compound	space group	system	functional	remark	log10 of the equilibrium concentration of dissolved I in atoms per host atom at 100 °C	log10 of the equilibrium concentration of dissolved I in atoms per host atom at 400 °C	log10 of the equilibrium concentration of dissolved I in atoms per host atom at 800 °C
RuAl	Pm-3m	interstitial I, I takes a site of Al and pushes that atom out, under 1 bar each of HI and H2, if no compound forms	r2SCAN+rVV10 on rescaled r2SCAN geometries	not checked against measurements; the lowest interstitial has a host atom off its site, which may take a high barrier to reach; the small cell strains the interstitial, raising its energy	-116.5	-66.6	-43.3